First-principles data

We ran HSE06 ΔSCF on r2SCAN+rVV10 geometries on an N atom (bonded to 2 H and C, and to Al of the surface) of intact adsorbed aniline on bare a-Al2O3 (coverage 0.90 per nm²) (remark: not checked against measurements; one small patch, and a learned potential made the glass) and found that its N 1s CLS vs. N bonded to 2 H and C in gaseous benzenamine is 2.01 eV.

We ran PBEsol ΔSCF on r2SCAN+rVV10 geometries on an N atom (in C8H25HfN4; bonded to H, 2 C and Hf) of reacted Hf(NMe2)4 (split into C6H18HfN3 (on O) and C2H7N (with H from the slab, with no bond to the surface)) on GaN(10-10) with one OH on each surface Ga atom and one H on each surface N atom (coverage 1.01 per nm²) (remark: not checked against measurements; other products may be lower) and found that its N 1s CLS vs. the N site with one Hf and 2 C as bonded neighbours in gas-phase TDMAHf is 1.32 eV.

When an N atom (in C4H13N2OTi; bonded to 2 C and Ti, and to Ga of the surface) of the adsorbed product of the step O-Ti(NMe2)3* + H2O → O-Ti(NMe2)2(OH)* + HNMe2 (earlier: Ti(NMe2)4 binds at O-H and loses NMe2 as HNMe2) on a-InGaZnO4 functionalized with OH at 6.9 groups/nm² (coverage 0.86 per nm²) is calculated with r2SCAN ΔSCF on r2SCAN+rVV10 geometries (remark: not checked against measurements; one small patch, and a learned potential made the glass; the surface is metastable, as it has a lower form; the product may have lower forms), the N 1s core-level shift with respect to N bound to 2 C and Ti in gaseous Ti(NMe2)4 is 0.41 eV, the initial-state part of the N 1s shift (relative to N bonded to 2 C and Ti in gaseous Ti(NMe2)4) is 1.19 eV and the final-state (screening) part of the N 1s shift (relative to N bonded to 2 C and Ti in gaseous Ti(NMe2)4) is -0.78 eV.

When an N atom (in C6H20AlN3; bonded to H, 2 C and Al; donating an H bond to O; N-C 1.48 Å, N-Al 1.99 Å) of reacted Al(NMe2)3 (turned into C6H20AlN3 (with H2 from the slab, on O)) on α-SiO2(0001) (quartz) with 9.7 geminal Si–OH groups per nm² (coverage 0.70 per nm²) is calculated with r2SCAN ΔSCF on r2SCAN+rVV10 geometries (remark: not checked against measurements; other products may be lower), the N 1s XPS chemical shift from N bound to 2 C and one Al in gas-phase Al[N(CH3)2]3 is 3.06 eV, the initial-state part of the N 1s shift (relative to N bonded to 2 C and Al in gaseous Al(NMe2)3) is 3.46 eV and the final-state (screening) part of the N 1s shift (relative to N bonded to 2 C and Al in gaseous Al(NMe2)3) is -0.40 eV.

When an N atom (bonded to 2 C) of intact adsorbed 1,2,4-triazole on OH-terminated m-ZrO2(-111) (4.5 bridging OH nm⁻²) (coverage 0.75 per nm²) is calculated with r2SCAN ΔSCF on r2SCAN+rVV10 geometries (remark: not checked against measurements), the core-level N 1s binding-energy shift (relative to N bonded to 2 C in gaseous triazole) is -0.84 eV, the initial-state part of the N 1s shift (relative to N bonded to 2 C in gaseous triazole) is 0.34 eV and the final-state (screening) part of the N 1s shift (relative to N bonded to 2 C in gaseous triazole) is -1.18 eV.

When an N atom (bonded to 2 Si at 1.63 to 1.65 Å with an angle of 117°; 2.7 Å from the defect's centre; 3.5 Å into the amorphous Si3N4 from the interface at the Ga face (0001) of GaN) at an N vacancy (charge -1; 5.1 Å into the amorphous Si3N4 from the interface at the Ga face (0001) of GaN) in a stack of GaN with Si3N4 films on its polar faces is calculated with HSE06 ΔSCF (remark: atoms' shifts narrowly missed their lab check; one small model of the interface; includes a wider rearrangement of the stack; atoms move off their sites; a lower structure may be missing), the ΔBE (N 1s, same atom, with defect minus without) is -2.19 eV.

We ran PBEsol ΔSCF on r2SCAN+rVV10 geometries on an N atom (in C6H18N3Ti; bonded to 2 C and Ti, and to Ni of the surface) of the adsorbed product of the step Ti(NMe2)4 → Ti(NMe2)3* + NMe2* on bare Ni(111) (coverage 1.20 per nm²) (remark: not checked against measurements; the product may have lower forms) and found that its N 1s BE shift vs. N bonded to 2 C and Ti in Ti(NMe2)4(g) (adsorbate-free surface WF added) is 0.79 eV.

When an N atom (bonded to 2 Al at 1.83 to 1.84 Å and 2 Ga at 1.91 to 2.20 Å; 2.5 Å from the defect's centre; 1.5 Å into the Al0.25Ga0.75N from the interface at the N face (000-1) of Al0.25Ga0.75N) at an N vacancy (charge -1; 3.3 Å into the Al0.25Ga0.75N from the interface at the N face (000-1) of Al0.25Ga0.75N) in a stack of Si3N4 on the polar faces of Al0.25Ga0.75N is calculated with HSE06 ΔSCF (remark: atoms' shifts narrowly missed their lab check; one small model of the interface), the shift in the nitrogen 1s core-electron binding energy from its mean inside the pristine Al0.25Ga0.75N is -1.41 eV.

We ran PBEsol ΔSCF on r2SCAN+rVV10 geometries on an N atom (bonded to 2 C and Ta, and to Si of the surface) of intact adsorbed Ta(NMe2)5 on bare (010) surface of NiSi (space group Pnma, b < a and b < c) (coverage 0.44 per nm²) (remark: not checked against measurements; the thin slab distorts; the surface is metastable, as it has a lower form; at best metastable, as a reacted form is lower) and found that its core-level N 1s binding-energy shift (relative to N bonded to 2 C and Ta in gaseous Ta(NMe2)5, a mean over 5 such atoms, after adding the adsorbate-free surface's work function) is 1.74 eV.

We ran PBEsol ΔSCF on HSE06 geometries on an N atom (bonded to 3 Ga at 1.84 Å; 2.1 Å from the defect's centre; 6.1 Å into the GaN from the interface at the N face (000-1) of GaN) at a Ga vacancy (charge -3; 6.1 Å into the GaN from the interface at the Ga face (0001) of GaN) in a stack of GaN(0001) with an overlayer of Al2O3 (remark: atoms' shifts narrowly missed their lab check; one small model of the interface; the glass has partly ordered) and found that its ΔBE (N 1s, same atom, with defect minus without) is -2.39 eV, its initial-state term of ΔE_B(N 1s) relative to the same atom in the defect-free model is -2.45 eV and its final-state contribution to the N 1s core-level shift relative to the same atom without the defect is 0.06 eV.

When an N atom (bonded to 3 Si at 1.77 to 1.81 Å; 4.6 Å from the defect's centre; 5.2 Å into the amorphous Si3N4 from the other interface) at an N vacancy (charge 0; spin moment 1 μB; 6.2 Å into the amorphous Si3N4 from the interface) in a stack of SiO2 on the Si3N4 substrate is calculated with r2SCAN ΔSCF on HSE06 geometries (remark: atoms' shifts narrowly missed their lab check; one small model of the interface; the mean of any spin-split line), the N 1s chemical shift from the average binding energy in the bulk-like region of the amorphous Si3N4 in the absence of the defect is 0.49 eV.

We ran r2SCAN ΔSCF on r2SCAN+rVV10 geometries on an N atom (in a molecule with no bond to the surface; bonded to 2 C and Si; one of 2 alike) of intact adsorbed SiMe2(NMe2)2 on Ru(0001), with a full layer of H in fcc hollows (coverage 0.99 per nm²) (remark: not checked against measurements; at best metastable, as a reacted form is lower; the hole is probably overscreened in this small cell) and found that its N 1s CLS (reference: N bonded to 2 C and Si in gaseous BDMADMS, adsorbate-free surface WF added) is -0.53 eV and its final-state (screening) part of the N 1s shift (relative to N bonded to 2 C and Si in gaseous SiMe2(NMe2)2, after adding the adsorbate-free surface's work function) is -1.74 eV.

When an N atom (bonded to N and O) of intact adsorbed N2O on HfO2(001) (monoclinic, fluorinated, bridging F: 7.6 nm⁻²) (coverage 0.95 per nm²) is calculated with PBEsol ΔSCF on r2SCAN+rVV10 geometries (remark: not checked against measurements; one of several forms of this termination; the surface is metastable, as it has a lower form; less sure, as electrons probably drifted into a level that the hole pulls down), the core-level N 1s binding-energy shift (relative to N bonded to N and O in gaseous N2O) is -0.90 eV.

We ran HSE06 ΔSCF on r2SCAN geometries on F on O's site next to N on O's site in MgO (Fm-3m) (charge 0, atom: N with 6 Mg at 2.04 to 2.08 Å, part of the defect) (remark: such values missed their lab check) and found that its N 1s binding energy minus that of nitrogen substituting for oxygen in charge state -1 is 0.56 eV.

When an N atom (bonded to 2 C and Hf) of intact adsorbed Hf(NEtMe)4 on bare cubic TaN(100), distorted (coverage 0.65 per nm²) is calculated with r2SCAN ΔSCF on r2SCAN+rVV10 geometries (remark: not checked against measurements; the thin slab distorts; the surface is metastable, as it has a lower form; the slab is probably too thin, so it may be 0.4 eV off; the hole is probably overscreened in this small cell; a charge-transfer final state, so the main line may lie higher), the core-level N 1s binding-energy shift (relative to N bonded to 2 C and Hf in gaseous Hf(NEtMe)4, after adding the adsorbate-free surface's work function) is -0.34 eV and the final-state (screening) part of the N 1s shift (relative to N bonded to 2 C and Hf in gaseous Hf(NEtMe)4, after adding the adsorbate-free surface's work function) is -1.41 eV.

We ran RPBE ΔSCF on r2SCAN+rVV10 geometries on an N atom (in C2H6N; bonded to 2 C, and to Ti of the surface) of the adsorbed product of the step HfCp(NMe2)3 → Hf(C5H5)(NMe2)2* + NMe2* on bare TiN(100) (coverage 0.86 per nm²) (remark: not checked against measurements; the program warned about the relaxation's electronic state; the product may have lower forms; the hole is probably overscreened in this small cell) and found that its core-level N 1s binding-energy shift (relative to N bonded to 2 C and Hf in gaseous HfCp(NMe2)3, a mean over 3 such atoms, after adding the adsorbate-free surface's work function) is -2.26 eV.

When an N atom (bonded to 1 H at 1.01 Å, 1 Al at 1.91 Å and 2 Ga at 1.97 Å; bonded to the added H; 1.3 Å into the Al0.25Ga0.75N from the interface at the N face (000-1) of GaN) at interstitial H (charge +1; 2.3 Å into the Al0.25Ga0.75N from the interface at the N face (000-1) of GaN) in a stack of Al0.25Ga0.75N grown pseudomorphically on GaN(0001) is calculated with r2SCAN ΔSCF on HSE06 geometries (remark: atoms' shifts narrowly missed their lab check; one small model of the interface; the alloy is an ordered stand-in), the ΔBE (N 1s, same atom, with defect minus without) is 1.30 eV.

We ran PBEsol ΔSCF on HSE06 geometries on an N atom (bonded to 1 H at 1.03 Å and 3 Si at 1.84 to 1.89 Å; 3.4 Å from the defect's centre; 1.4 Å into the amorphous Si3N4 from the interface) at interstitial H (charge +1; 0.4 Å into the amorphous Si3N4 from the interface) in a stack of Si3N4 film on the Si(001) substrate (remark: atoms' shifts narrowly missed their lab check; one small model of the interface; a bond of the stack has broken) and found that its N 1s chemical shift from the average binding energy in the bulk-like region of the amorphous Si3N4 in the absence of the defect is 1.75 eV, its initial-state term of the N 1s XPS chemical shift, measured from the mean peak position within the amorphous Si3N4 layer of the model without the defect is 1.94 eV and its final-state contribution to the N 1s core-level shift relative to the mean line inside defect-free amorphous Si3N4 is -0.19 eV.

We ran PBEsol ΔSCF on r2SCAN geometries on the H–Ca complex (H_{i}–Ca_{Al}) in 2H-aluminum nitride (charge 0, atom: N with 1 H at 1.02 Å, 3 Al at 1.93 to 1.94 Å and 1 Ca at 2.23 Å, 1.0 Å from the defect) (remark: such values missed their lab check) and found that its N 1s BE shift vs. pristine crystal is 1.19 eV.

We ran r2SCAN ΔSCF on r2SCAN+rVV10 geometries on an N atom (bonded to 2 C and Si, and to Ti of the surface; one of 2 alike) of intact adsorbed SiH(NMe2)3 on clean anatase-TiO2(101) slab (coverage 0.86 per nm²) (remark: not checked against measurements; at best metastable, as a reacted form is lower) and found that its N 1s core-level shift relative to N bonded to 2 C and Si in gas-phase SiH(NMe2)3 is 0.85 eV, its N 1s core-electron binding-energy shift excluding final-state relaxation, relative to N coordinated by 2 C and Si in gas-phase SiH(NMe₂)₃ is 2.38 eV and its final-state (screening) part of the N 1s shift relative to N bonded to 2 C and Si in gaseous SiH(NMe2)3 is -1.53 eV.

When an N atom (bonded to 1 Si at 1.77 Å and 3 Ga at 1.94 to 2.00 Å; bonded to the added Si; 1.5 Å into the GaN from the interface at the Ga face (0001) of GaN) at a Ga dangling bond (backed by three N) with Si in place of the Ga (charge +1; spin moment 1 μB; 0.8 Å into the GaN from the interface at the Ga face (0001) of GaN) in a stack of GaN with SiO2 films on its polar faces is calculated with HSE06 ΔSCF (remark: atoms' shifts narrowly missed their lab check; one small model of the interface; the mean of any spin-split line), the shift in the nitrogen 1s core-electron binding energy from its mean inside the pristine GaN is 0.66 eV.

When an N atom (bonded to 1 H at 1.03 Å and 3 Si at 1.84 to 1.87 Å; bonded to the added H; 1.1 Å into the 4H-SiC from the interface) at interstitial H (charge +1; 1.9 Å into the 4H-SiC from the interface) in a stack of nitrided SiO2 on 4H-SiC(11-20) is calculated with HSE06 ΔSCF (remark: atoms' shifts narrowly missed their lab check; one small model of the interface), the ΔBE (N 1s, same atom, with defect minus without) is 2.41 eV.

When an N atom (bonded to 2 H and N, and to Ga of the surface) of intact adsorbed N2H4 on pristine In0.5Ga0.5As(110) (coverage 0.69 per nm²) is calculated with HSE06 ΔSCF on r2SCAN+rVV10 geometries (remark: not checked against measurements; the alloy is an ordered stand-in), the N 1s CLS vs. the N site with 2 H and one N as bonded neighbors in gas-phase N2H4 is -0.26 eV.

We ran r2SCAN ΔSCF on r2SCAN+rVV10 geometries on an N atom (in C4H12NSi; bonded to 2 C and Si, and to In of the surface) of the adsorbed product of the step O-H* + SiH2(NEt2)2 → O-SiH2(NEt2)* + HNEt2 on OH-terminated bixbyite In2O3(111) with a bridging OH density of 3.4 nm⁻² (coverage 0.56 per nm²) (remark: not checked against measurements; the product may have lower forms) and found that its N 1s core-level shift (CLS) vs. N bonded to 2 C and Si in gas-phase BDEAS is -0.46 eV, its initial-state part of the N 1s shift (relative to N bonded to 2 C and Si in gaseous SiH2(NEt2)2) is 0.89 eV and its final-state (screening) part of the N 1s shift (relative to N bonded to 2 C and Si in gaseous SiH2(NEt2)2) is -1.35 eV.

We ran PBEsol ΔSCF on r2SCAN geometries on B on N's site next to C on N's site in h-BN (P63/mmc) (at the measured lattice, charge -1, atom: N with 3 B at 1.40 to 1.45 Å, 2.6 Å from the defect) (remark: such values missed their lab check) and found that its N 1s BE shift vs. pristine crystal is -1.59 eV.

We ran PBEsol ΔSCF on r2SCAN+rVV10 geometries on an N atom (bonded to N and O) of intact adsorbed N2O on bare β-Si3N4(0001) (coverage 0.67 per nm²) (remark: not checked against measurements; the surface is metastable, as it has a lower form; less sure, as electrons probably drifted into a level that the hole pulls down) and found that its core-level N 1s binding-energy shift (relative to N bonded to N and O in gaseous N2O) is -5.73 eV.

We ran RPBE ΔSCF on r2SCAN+rVV10 geometries on an N atom (bonded to 2 C and Zr, and to Rh of the surface; one of 3 alike) of intact adsorbed ZrCp(NMe2)3 on clean Rh(111) surface (coverage 1.01 per nm²) (remark: not checked against measurements) and found that its core-level N 1s binding-energy shift (relative to N bonded to 2 C and Zr in gaseous ZrCp(NMe2)3, a mean over 3 such atoms, after adding the adsorbate-free surface's work function) is 0.96 eV.

When an N atom (in C2H6N; bonded to 2 C, and to Ir of the surface) of the adsorbed product of the step Ta(NMe2)5 → Ta(NMe2)4* + NMe2* on clean Ir(111) surface (coverage 0.98 per nm²) is calculated with r2SCAN ΔSCF on r2SCAN+rVV10 geometries (remark: not checked against measurements; the product may have lower forms), the core-level N 1s binding-energy shift (relative to N bonded to 2 C and Ta in gaseous Ta(NMe2)5, a mean over 5 such atoms, after adding the adsorbate-free surface's work function) is 0.16 eV, the initial-state part of the N 1s shift (relative to N bonded to 2 C and Ta in gaseous Ta(NMe2)5, a mean over 5 such atoms, after adding the adsorbate-free surface's work function) is 3.15 eV and the final-state (screening) part of the N 1s shift (relative to N bonded to 2 C and Ta in gaseous Ta(NMe2)5, a mean over 5 such atoms, after adding the adsorbate-free surface's work function) is -2.99 eV.

We ran HSE06 ΔSCF on r2SCAN geometries on the N–Hf complex (N_{O}–Hf_{Ga}) in monoclinic gallium oxide (charge 0, on the O site with 4 Ga at 1.87 to 2.07 Å and the Ga site with 6 O at 1.94 to 2.07 Å, atom: N with 3 Ga at 1.86 to 2.00 Å and 1 Hf at 2.10 Å, part of the defect) (remark: such values missed their lab check) and found that its N 1s binding energy minus that of nitrogen substituting for oxygen in charge state -1 is 0.43 eV.

When the N–F complex (N_{O}–F_{O}) in hexagonal lanthanum oxide (charge -2, on the O site with 6 La at 2.73 Å and the O site with 4 La at 2.37 to 2.45 Å, atom: N with 4 La at 2.26 to 2.44 Å, part of the defect) is calculated with PBEsol ΔSCF on r2SCAN geometries (remark: such values missed their lab check), the N 1s binding energy minus that of nitrogen substituting for oxygen in charge state -1 is -0.21 eV.

We ran HSE06 ΔSCF on r2SCAN+rVV10 geometries on an N atom (in C9H17N2Zr; bonded to 2 C and Zr; one of 2 alike) of the adsorbed product of the step O-H* + ZrCp(NMe2)3 → O-Zr(C5H5)(NMe2)2* + HNMe2 on a-Ta2O5 functionalized with OH at 4.7 groups/nm² (coverage 0.79 per nm²) (remark: not checked against measurements; one small patch, and a learned potential made the glass; the surface is metastable, as it has a lower form; the product may have lower forms) and found that its ΔE_B N 1s relative to ZrCp(NMe2)3 in the gas phase, N with 2 C and Zr neighbours, averaged over 3 atoms is -0.10 eV.

When an N atom (in C8H24N4Ta; bonded to 2 C and Ta; one of 3 alike) of reacted Ta(NMe2)5 (split into C6H18N3Ta (on Si) and 2 × C2H6N (on Si)) on clean Si(100)-p(2×2) surface with asymmetric dimers (coverage 0.85 per nm²) is calculated with PBEsol ΔSCF on r2SCAN+rVV10 geometries (remark: not checked against measurements; other products may be lower), the core-level N 1s binding-energy shift relative to N bonded to 2 C and Ta in gaseous Ta(NMe2)5, a mean over 5 such atoms is 1.33 eV.